Computed values

cubic Cu (Fm-3m), open ledge with line direction [11-2] on the (111)-oriented surface, unreconstructed, one layer high; RPBE on rescaled PBEsol geometries (remark: not checked against measurements; not resolved from the numerical error); A in the step energy per length β(w) = β_0 + A/w² (w = terrace width): 93 meV Å
cubic TiN (Fm-3m), type-B close-packed step edge with a triangular microfacet on the N-terminated (111) face, unreconstructed, one layer high; LDA on rescaled PBEsol geometries (remark: not checked against measurements; may include a rearrangement that the flat terrace's cell can't make; the unreconstructed terrace may be unstable against steps; fitted to a few narrow terraces); A in the step energy per length β(w) = β_0 + A/w² (w = terrace width): 4137 meV Å
hexagonal Ti (P63/mmc), open ledge with line direction [1-100] on the (0001)-oriented surface, unreconstructed, one layer high; LDA on rescaled PBEsol geometries (remark: not checked against measurements; fitted to a few narrow terraces); A in the step energy per length β(w) = β_0 + A/w² (w = terrace width): 344 meV Å